Computed values

| crystal | symmetry | system | functional | calculated band gap [eV] |
|---|---|---|---|---|
| Cl₆HfHg | R-3, rhombohedral | +1.5% strain applied along the [0001] axis | r²SCAN+D3(BJ)-ATM | 2.6 |